Task: estimate the DFT (LDA) result for the (100) face of orthorhombic GeSiO<sub>4</sub> (#31) (thickness t = 6.9 Å).
Answer: electron affinity (EA) 5.91 eV

Q: What does HSEsol give for the (10-10) surface of wurtzite InN (P63mc) (9.2 Å film)?
A: The electron affinity (EA) is 4.80 eV.
When InN (P63mc) is measured, the electron affinity is 5.8 eV.

Task: estimate the PBE+D3(BJ) result for the (110) face of zinc blende SnGe (H-capped slab of thickness 4.3 Å).
Answer: electron affinity (EA) 3.39 eV

Task: estimate the PBE+D3 result for the (001) face of rock salt MgO (thickness t = 4.3 Å).
Answer: electron affinity (EA) 1.89 eV
When MgO (Fm-3m) is measured, the electron affinity is 1 eV.

Task: estimate the PBE+D3 result for the (001) face of high-temperature clinoenstatite (MgSiO<sub>3</sub>) (thickness t = 7.4 Å).
Answer: electron affinity (EA) 2.67 eV

Task: estimate the HSE06@PBE result for the (001) face of rock salt PbSe (#225) (thickness t = 9.2 Å).
Answer: electron affinity (EA) 3.53 eV
When PbSe (Fm-3m) is measured, the electron affinity is 4.2 eV.

Q: What does RPBE give for the (0001) face of β-Si<sub>3</sub>N<sub>4</sub> (thickness t = 5.9 Å)?
A: The electron affinity (EA) is 3.75 eV.
Measurements on Si3N4 (amorphous) find an electron affinity of 2.1 eV.

Task: estimate the PBEsol+D3(BJ) result for an isolated sheet of orthorhombic GaTeCl (#58) (layer count 3).
Answer: electron affinity (EA) 4.09 eV

Q: What does PBEsol+D3(BJ) give for an isolated sheet of rhombohedral In<sub>2</sub>TeSe (#160) (layer count 2) (remark: doubtful)?
A: The electron affinity (EA) is 4.25 eV.

Q: What does hybrid DFT (HSE06) give for an isolated sheet of 4H-SnS<sub>2</sub> (layer count 2)?
A: The electron affinity (EA) is 5.01 eV.
Experimentally, SnS2 (P-3m1) has an electron affinity of 4.16 eV (single crystal, 300 K, slight surface contamination, possible band bending, XPS and IPES).

Q: What does r²SCAN+rVV10 give for an isolated sheet of rhombohedral SnBiSbTe<sub>4</sub> (#160) (thickness 1 layer) (remark: doubtful)?
A: The electron affinity (EA) is 4.29 eV.

Q: What does DFT (PBEsol) give for the (001) face of beta-BeO (thickness t = 9.4 Å)?
A: The electron affinity (EA) is 1.55 eV.
Experiment gives BeO (P63mc) an electron affinity of 1.5 eV.

Task: estimate the DFT (LDA) result for an isolated sheet of monoclinic W<sub>2</sub>SSe<sub>3</sub> (#12) (thickness 1 layer) (remark: doubtful).
Answer: electron affinity (EA) 4.06 eV

Q: What does DFT (PBE) give for the (11-20) face of trigonal Cd<sub>2</sub>ZnSeTe<sub>2</sub> (#156) (thickness t = 8.8 Å)?
A: The electron affinity (EA) is 3.88 eV.

Q: What does HSE06@PBE give for the (100) face of tetragonal Ga<sub>2</sub>AlP<sub>2</sub>As (#119) (thickness t = 7.8 Å)?
A: The electron affinity (EA) is 3.90 eV.

Q: What does optB88-vdW give for an isolated sheet of Janus PtSSe (layer count 4) (remark: doubtful)?
A: The electron affinity (EA) is 5.69 eV.